| compound | symmetry | case | theory | density of states within about 0.4 eV of the Fermi energy [states/eV per atom] |
|---|---|---|---|---|
| Na2AuSn | F-43m | neutral Au vacancy, 32-atom cell | r2SCAN meta-GGA | 0.354 |
| B1 ZrN | - | neutral vacant N site (Va_N), 32-atom supercell | GGA-PBE | 0.352 |